Calculated properties

r2SCAN+U predicts that InCuRbF6 in Imma, No. 74 has an absolute value of the nuclear quadrupole coupling constant of copper of 152 MHz, a highest nuclear quadrupole resonance frequency of copper of 75.9 MHz, an indium electric field gradient (V_zz) of -6.24 ×10²¹ V/m², an In quadrupolar asymmetry parameter η_Q of 0.97, an absolute value of the nuclear quadrupole coupling constant of indium of 117 MHz and a highest nuclear quadrupole resonance frequency of indium of 17.9 MHz. r2SCAN+U+rVV10 predicts that VZnKCl6 in C2/c, No. 15 has an absolute value of the nuclear quadrupole coupling constant of zinc of 3.12 MHz, a highest nuclear quadrupole resonance frequency of zinc of 0.933 MHz, a vanadium electric field gradient (V_zz) of 6.68 ×10²¹ V/m², a V quadrupolar asymmetry parameter η_Q of 0.86, an absolute value of the nuclear quadrupole coupling constant of vanadium of 8.40 MHz and a highest nuclear quadrupole resonance frequency of vanadium of 1.66 MHz. r2SCAN gives GaRhNiLaSb in P4/nmm, No. 129 an absolute value of the nuclear quadrupole coupling constant of antimony of 39.4 MHz and a highest nuclear quadrupole resonance frequency of antimony of 11.8 MHz. r2SCAN predicts that Sc2AuZn in P4/mmm has an absolute value of the nuclear quadrupole coupling constant of zinc of 6.62 MHz and a highest nuclear quadrupole resonance frequency of zinc of 1.99 MHz. r2SCAN+U gives GaInMnO4 in Imma, No. 74 an absolute value of the nuclear quadrupole coupling constant of indium of 73.5 MHz, a highest nuclear quadrupole resonance frequency of indium of 11.9 MHz, a gallium electric field gradient (V_zz) of -1.66 ×10²¹ V/m², a Ga quadrupolar asymmetry parameter η_Q of 0.96, an absolute value of the nuclear quadrupole coupling constant of gallium of 6.87 MHz and a highest nuclear quadrupole resonance frequency of gallium of 3.92 MHz. r2SCAN predicts that LaAuO2 in R-3m has an absolute value of the nuclear quadrupole coupling constant of oxygen of 5.86 MHz and a highest nuclear quadrupole resonance frequency of oxygen of 1.76 MHz. r2SCAN gives ScLaSe2 in R-3m, No. 166 an absolute value of the nuclear quadrupole coupling constant of scandium of 0.696 MHz, a highest nuclear quadrupole resonance frequency of scandium of 0.149 MHz, a selenium electric field gradient (V_zz) of -0.19 ×10²¹ V/m² and a Se quadrupolar asymmetry parameter η_Q of 0.00. r2SCAN+U gives PuKO2 in R-3m, No. 166 an absolute value of the nuclear quadrupole coupling constant of oxygen of 0.400 MHz and a highest nuclear quadrupole resonance frequency of oxygen of 0.110 MHz. r2SCAN gives IrNiNb2 in P4/mmm, No. 123 an absolute value of the nuclear quadrupole coupling constant of nickel of 11.8 MHz and a highest nuclear quadrupole resonance frequency of nickel of 5.92 MHz. r2SCAN+rVV10 gives MnYFrSe3 in Cmcm, No. 63 an absolute value of the nuclear quadrupole coupling constant of manganese of 26.8 MHz and a highest nuclear quadrupole resonance frequency of manganese of 7.94 MHz. r2SCAN predicts that EuMnRhGe2 in I-4m2 has an absolute value of the nuclear quadrupole coupling constant of manganese of 7.31 MHz, a highest nuclear quadrupole resonance frequency of manganese of 2.11 MHz, a rhodium electric field gradient (V_zz) of -0.70 ×10²¹ V/m², a Rh quadrupolar asymmetry parameter η_Q of 0.81, a germanium electric field gradient (V_zz) of 7.31 ×10²¹ V/m² and a Ge quadrupolar asymmetry parameter η_Q of 0.68. r2SCAN+rVV10 gives Co(BrO4)2·6H2O in P-3m1, No. 164 an absolute value of the nuclear quadrupole coupling constant of hydrogen of 0.271 MHz, a highest nuclear quadrupole resonance frequency of hydrogen of 0.211 MHz, a bromine electric field gradient (V_zz) of -0.64 ×10²¹ V/m², a Br quadrupolar asymmetry parameter η_Q of 0.00, an absolute value of the nuclear quadrupole coupling constant of bromine of 4.79 MHz and a highest nuclear quadrupole resonance frequency of bromine of 2.40 MHz. r2SCAN gives Pt6NiLa2Ge in C2/m, No. 12 an absolute value of the nuclear quadrupole coupling constant of nickel of 9.77 MHz, a highest nuclear quadrupole resonance frequency of nickel of 5.16 MHz, a germanium electric field gradient (V_zz) of -9.39 ×10²¹ V/m², a Ge quadrupolar asymmetry parameter η_Q of 0.07, an absolute value of the nuclear quadrupole coupling constant of germanium of 44.5 MHz and a highest nuclear quadrupole resonance frequency of germanium of 7.42 MHz. r2SCAN predicts that Zn2Sr2Ba in C2/c, No. 15 has an absolute value of the nuclear quadrupole coupling constant of strontium of 20.1 MHz, a highest nuclear quadrupole resonance frequency of strontium of 3.21 MHz, a zinc electric field gradient (V_zz) of 4.50 ×10²¹ V/m², a Zn quadrupolar asymmetry parameter η_Q of 0.45, an absolute value of the nuclear quadrupole coupling constant of zinc of 13.3 MHz and a highest nuclear quadrupole resonance frequency of zinc of 3.84 MHz. r2SCAN gives Al2Ir2Mn2VTa in P-4m2, No. 115 an absolute value of the nuclear quadrupole coupling constant of vanadium of 0.107 MHz, a highest nuclear quadrupole resonance frequency of vanadium of 0.023 MHz, a manganese electric field gradient (V_zz) of -0.84 ×10²¹ V/m², a Mn quadrupolar asymmetry parameter η_Q of 0.96, an absolute value of the nuclear quadrupole coupling constant of manganese of 6.70 MHz and a highest nuclear quadrupole resonance frequency of manganese of 1.78 MHz. r2SCAN gives NiIr2Ge in Fmmm, No. 69 an absolute value of the nuclear quadrupole coupling constant of germanium of 7.24 MHz and a highest nuclear quadrupole resonance frequency of germanium of 1.16 MHz. r2SCAN+rVV10 gives NaKRbCl3 in P21/m, No. 11 an absolute value of the nuclear quadrupole coupling constant of potassium of 1.21 MHz, a highest nuclear quadrupole resonance frequency of potassium of 0.612 MHz, a sodium electric field gradient (V_zz) of 0.45 ×10²¹ V/m², a Na quadrupolar asymmetry parameter η_Q of 0.56, an absolute value of the nuclear quadrupole coupling constant of sodium of 1.13 MHz and a highest nuclear quadrupole resonance frequency of sodium of 0.595 MHz. r2SCAN+U gives VNbO4 in C2/c, No. 15 an absolute value of the nuclear quadrupole coupling constant of vanadium of 9.54 MHz and a highest nuclear quadrupole resonance frequency of vanadium of 1.99 MHz. r2SCAN predicts that Ru2LaPN in Cmcm, No. 63 has an absolute value of the nuclear quadrupole coupling constant of ruthenium of 60.6 MHz, a highest nuclear quadrupole resonance frequency of ruthenium of 16.8 MHz, a phosphorus electric field gradient (V_zz) of -0.51 ×10²¹ V/m², a P quadrupolar asymmetry parameter η_Q of 0.58, a nitrogen electric field gradient (V_zz) of 0.46 ×10²¹ V/m² and a N quadrupolar asymmetry parameter η_Q of 0.67. r2SCAN predicts that IrCrTi2 in P4/mmm, No. 123 has an absolute value of the nuclear quadrupole coupling constant of chromium of 10.3 MHz and a highest nuclear quadrupole resonance frequency of chromium of 5.14 MHz. r2SCAN predicts that ScBaSi in P4/nmm, No. 129 has an absolute value of the nuclear quadrupole coupling constant of scandium of 22.6 MHz, a highest nuclear quadrupole resonance frequency of scandium of 4.84 MHz, a silicon electric field gradient (V_zz) of 1.87 ×10²¹ V/m² and a Si quadrupolar asymmetry parameter η_Q of 0.00. r2SCAN+rVV10 gives MgTlSbI6 in P312, No. 149 an absolute value of the nuclear quadrupole coupling constant of iodine of 543 MHz and a highest nuclear quadrupole resonance frequency of iodine of 145 MHz. r2SCAN predicts that GaZn4Au3Sr2 in P-4m2, No. 115 has an absolute value of the nuclear quadrupole coupling constant of gallium of 21.8 MHz and a highest nuclear quadrupole resonance frequency of gallium of 10.9 MHz. r2SCAN predicts that Mo2KSbO8 in P-1, No. 2 has an absolute value of the nuclear quadrupole coupling constant of antimony of 415 MHz and a highest nuclear quadrupole resonance frequency of antimony of 124 MHz. r2SCAN+U gives MgZnV2O6 in Cm an absolute value of the nuclear quadrupole coupling constant of zinc of 28.1 MHz and a highest nuclear quadrupole resonance frequency of zinc of 8.03 MHz. r2SCAN gives Tc2RbCsO8 in R-3m, No. 166 an absolute value of the nuclear quadrupole coupling constant of rubidium of 24.8 MHz, a highest nuclear quadrupole resonance frequency of rubidium of 12.4 MHz, a technetium electric field gradient (V_zz) of -0.38 ×10²¹ V/m², a Tc quadrupolar asymmetry parameter η_Q of 0.00, an absolute value of the nuclear quadrupole coupling constant of technetium of 1.20 MHz and a highest nuclear quadrupole resonance frequency of technetium of 0.199 MHz. r2SCAN predicts that MnMg2CaH8 in P-3m1, No. 164 has an absolute value of the nuclear quadrupole coupling constant of magnesium of 3.28 MHz, a highest nuclear quadrupole resonance frequency of magnesium of 0.983 MHz, a manganese electric field gradient (V_zz) of 9.75 ×10²¹ V/m², a Mn quadrupolar asymmetry parameter η_Q of 0.00, an absolute value of the nuclear quadrupole coupling constant of manganese of 77.8 MHz and a highest nuclear quadrupole resonance frequency of manganese of 23.3 MHz. r2SCAN predicts that CaKBO3 in P63/mmc, No. 194 has an absolute value of the nuclear quadrupole coupling constant of calcium of 1.35 MHz, a highest nuclear quadrupole resonance frequency of calcium of 0.290 MHz, a boron electric field gradient (V_zz) of 2.71 ×10²¹ V/m², a B quadrupolar asymmetry parameter η_Q of 0.00, an absolute value of the nuclear quadrupole coupling constant of boron of 2.66 MHz and a highest nuclear quadrupole resonance frequency of boron of 1.33 MHz. r2SCAN gives AlPt5Nb in P4/mmm, No. 123 an absolute value of the nuclear quadrupole coupling constant of aluminum of 0.862 MHz and a highest nuclear quadrupole resonance frequency of aluminum of 0.259 MHz. r2SCAN predicts that Mo4Bi2LiRbO16 in C2/c, No. 15 has an absolute value of the nuclear quadrupole coupling constant of lithium of 0.138 MHz, a highest nuclear quadrupole resonance frequency of lithium of 0.071 MHz, a bismuth electric field gradient (V_zz) of 11.6 ×10²¹ V/m², a Bi quadrupolar asymmetry parameter η_Q of 0.95, an absolute value of the nuclear quadrupole coupling constant of bismuth of 118 MHz and a highest nuclear quadrupole resonance frequency of bismuth of 18.2 MHz. r2SCAN gives Dy2Na2B2TeO10 in P21/c, No. 14 an absolute value of the nuclear quadrupole coupling constant of boron of 2.63 MHz, a highest nuclear quadrupole resonance frequency of boron of 1.35 MHz, a tellurium electric field gradient (V_zz) of 15.3 ×10²¹ V/m² and a Te quadrupolar asymmetry parameter η_Q of 0.29. r2SCAN predicts that RuMnCr2N in Amm2, No. 38 has an absolute value of the nuclear quadrupole coupling constant of manganese of 30.8 MHz, a highest nuclear quadrupole resonance frequency of manganese of 9.17 MHz, a ruthenium electric field gradient (V_zz) of 1.55 ×10²¹ V/m², a Ru quadrupolar asymmetry parameter η_Q of 0.37, an absolute value of the nuclear quadrupole coupling constant of ruthenium of 17.2 MHz and a highest nuclear quadrupole resonance frequency of ruthenium of 5.04 MHz.